Computed values

crystal & symmetry & functional & result & measured \\
\hline
Na5Mg3Mn2Se10 & #12 & r2SCAN & volume 21.9 Å³/atom & - \\
LiFeAs2O7 & C2 & r2SCAN+U & volume 11.7 Å³/atom & - \\
K7NaSi8 & #205 & r2SCAN & formation energy -0.14 eV/atom & - \\
CsLi3Cl4 & #119 & HSE06 & computed least direct gap 6.99 eV & - \\
NiCrF6 & #148 & r2SCAN+U & density 3.99 g/cm³; energy above competing phases -33 meV/atom & - \\
Mn2Co2N & #123 & r2SCAN & density 7.04 g/cm³; cohesive energy 4.34 eV/atom; states at Fermi level 0.46 per eV per atom & - \\
silicon (Si) & #180 & HSE06 & computed least direct gap 2.09 eV & Si (Fd-3m): smallest direct gap = 3.4 eV (298 K, at Γ) \\
YIrSn & P-62m & r2SCAN+rVV10 & bulk modulus 133 GPa & - \\
NiFeVO5 & #15 & r2SCAN & volume 11.8 Å³/atom & - \\
defect chalcopyrite magnesium gallium selenide & - & PBE & formation energy -0.79 eV/atom & - \\
RbBaLuF6 & #174 & PBEsol & density 6.29 g/cm³ & - \\
GdAuIn & #189 & r2SCAN & shear modulus 41 GPa; Young's modulus 107 GPa & - \\